DFT results

Calculations on gaseous Ni(O)H⁻ (triplet, anion of: hydridooxonickel) with B2GP-PLYP-D3(BJ)//ωB97X-D3(BJ) (remark: the singlet is spin-contaminated, so the true gap is probably about twice this) yield a singlet energy relative to the triplet (without ZPE) of 0.50 eV.
Calculations on gaseous MoOClBr (name: bromochlorooxomolybdenum) with ωB97M-V//ωB97X-D3(BJ) (remark: the singlet is spin-contaminated, so the true gap is probably about twice this) yield a singlet energy relative to the triplet (without ZPE) of 0.27 eV.
Calculations on gaseous TaCl2Br2⁻ (triplet, anion of: dibromodichlorotantalum) with r²SCAN-D4//ωB97X-D3(BJ) (remark: the singlet is spin-contaminated, so the true gap is probably about twice this) yield a singlet energy relative to the triplet (without ZPE) of 0.30 eV.
Calculations on gaseous SeO (name: selenium monoxide) with r²SCAN-D4//ωB97X-D3(BJ) (remark: the singlet is spin-contaminated, so the true gap is probably about twice this) yield a singlet energy relative to the triplet (without ZPE) of 0.34 eV.
Calculations on gaseous VI3 (name: vanadium triiodide) with ωB97M-V//ωB97X-D3(BJ) (remark: the singlet is spin-contaminated, so the true gap is probably about twice this) yield a singlet energy relative to the triplet (without ZPE) of 0.46 eV.
With ωB97M-V//ωB97X-D3(BJ), we obtain for gaseous NbF2Cl2⁻ (triplet, anion of: dichlorodifluoroniobium) (remark: the singlet is spin-contaminated, so the true gap may differ much; a ground state's spin is unsure) a singlet energy relative to the triplet (without ZPE) of 0.07 eV.
Calculations on gaseous Bi(SiH3) (name: (silyl)bismuth) with B2GP-PLYP-D3(BJ)//ωB97X-D3(BJ) (remark: the singlet is spin-contaminated, so the true gap is probably about twice this) yield a singlet energy relative to the triplet (without ZPE) of 0.30 eV.
Calculations on gaseous VCl2⁺ (triplet, cation of: vanadium dichloride) with B2GP-PLYP-D3(BJ)//ωB97X-D3(BJ) (remark: the singlet is spin-contaminated, so the true gap is probably about twice this) yield a singlet energy relative to the triplet (without ZPE) of 0.40 eV.
Calculations on gaseous Sn(vinyl)⁻ (triplet, anion of: vinyltin) with ωB97M-V//ωB97X-D3(BJ) (remark: the singlet is spin-contaminated, so the true gap is probably about twice this) yield a singlet energy relative to the triplet (without ZPE) of 0.17 eV.
Calculations on gaseous NbI3 (name: niobium triiodide) with B2GP-PLYP-D3(BJ)//ωB97X-D3(BJ) (remark: the singlet is spin-contaminated, so the true gap is probably about twice this) yield a singlet energy relative to the triplet (without ZPE) of 0.24 eV.
Calculations on gaseous TiO (name: titanium monoxide) with ωB97M-V//ωB97X-D3(BJ) (remark: the singlet is spin-contaminated, so the true gap is probably about twice this) yield a singlet energy relative to the triplet (without ZPE) of 0.17 eV.
With PBE0-D3(BJ)//ωB97X-D3(BJ), we obtain for gaseous Nb(OH)2⁻ (triplet, anion of: dihydroxoniobium) (remark: the singlet is spin-contaminated, so the true gap is probably about twice this) a singlet energy relative to the triplet (without ZPE) of 0.28 eV.
With r²SCAN-D4//ωB97X-D3(BJ), we obtain for gaseous TaMe2⁺ (triplet, cation of: dimethyltantalum) (remark: the singlet is spin-contaminated, so the true gap is probably about twice this) a singlet energy relative to the triplet (without ZPE) of 0.14 eV.
Calculations on gaseous WO(NH2)⁺ (triplet, cation of: amidooxotungsten) with ωB97M-V//ωB97X-D3(BJ) (remark: the singlet is spin-contaminated, so the true gap may differ much; a ground state's spin is unsure) yield a singlet energy relative to the triplet (without ZPE) of 0.14 eV.
With r²SCAN-D4//ωB97X-D3(BJ), we obtain for gaseous NiH⁺ (triplet, cation of: nickel monohydride) (remark: the singlet is spin-contaminated, so the true gap may differ much) a singlet energy relative to the triplet (without ZPE) of 0.57 eV.
Calculations on gaseous V(O)Me2⁻ (triplet, anion of: dimethyloxovanadium) with ωB97M-V//ωB97X-D3(BJ) (remark: the singlet is spin-contaminated, so the true gap is probably about twice this) yield a singlet energy relative to the triplet (without ZPE) of 0.33 eV.